Crystal	Space group	Method	max. phonon frequency [cm⁻¹]	DOS-weighted average phonon frequency ω_av [cm⁻¹]	Debye temperature θ_D from the average phonon frequency [K]	Widest gap in the phonon density of states [cm⁻¹]	Energy of zero-point lattice vibrations [meV per atom]	Isochoric specific heat capacity (298 K) [J/(g K)]
BaMg2(PO4)2	R-3, #148	DFT-r2SCAN	1173	477	915	295	88.7	0.571